{"compound": "C₆H₈N₁₀O₁₀", "space_group": "No. 2", "system": "at 3 GPa", "method": "rVV10", "remark": "doubtful", "directionally averaged hole effective mass (harmonic mean) [m₀]": 2.429}
{"compound": "Ga₂PAs", "space_group": "No. 123", "system": "on the lattice of In2PAs", "method": "vdW-DF3-opt2", "remark": "doubtful", "mean density of states in a window of roughly ±0.2 eV centred on E_F [states/eV per atom]": 0.653}
{"compound": "C₁₀H₈Br₂F₂N₂Ni", "space_group": "No. 2", "system": "at 0.5 GPa", "method": "r²SCAN+rVV10", "calculated electronic band gap [eV]": 1.67}
{"compound": "Sc2S3", "space_group": "Fddd", "system": "-1.6% uniaxial strain along [001]", "method": "HSE06", "remark": "doubtful", "effective mass of electrons [m₀]": 0.45}
{"compound": "CdCu₄Zr", "space_group": "No. 216", "method": "HSE06", "bulk modulus B [GPa]": 125}
{"compound": "SrNiCuSi", "space_group": "P63mc", "system": "+1.6% uniaxial strain along [11-20]", "method": "MACE-MPA-0 (machine-learned potential)", "ΔE vs. the undeformed cell [meV per atom]": 2.189, "stress along the uniaxial loading direction (positive for tension) [GPa]": 2.254}
{"compound": "In3Y4BN8", "space_group": "P3m1", "method": "r2SCAN", "directionally averaged hole effective mass (harmonic mean) [m₀]": 4.170}
{"compound": "MgHf₄N₂Te", "space_group": "No. 187", "method": "PBEsol", "E_f [eV/atom]": -1.05}
{"compound": "C6H8N2", "space_group": "P21/c", "system": "at 3 GPa", "method": "PET-MAD-S 1.6+D3(BJ) (machine-learned potential)", "wavenumber of the lowest-lying optical phonon at the Brillouin zone centre (negative if imaginary) [cm⁻¹]": 90.41}
{"compound": "TaV4W5", "space_group": "P4/mmm", "method": "PET-MAD-S 1.6 (machine-learned potential)", "bulk modulus B [GPa]": 207}
{"compound": "BaSrZr3O8", "space_group": "Cm", "method": "PBEsol", "VRH shear modulus G [GPa]": 44.01, "E_Hill [GPa]": 116.5, "isotropic Poisson ratio (VRH)": 0.324, "longitudinal wave speed c_L in a polycrystal [km s⁻¹]": 5.754, "S-wave velocity of the polycrystalline material [km s⁻¹]": 2.938}
{"compound": "HgZn₃Ca₃", "space_group": "No. 44", "method": "PBEsol", "mean density of states in a window of roughly ±0.2 eV centred on E_F [states/eV per atom]": 0.730}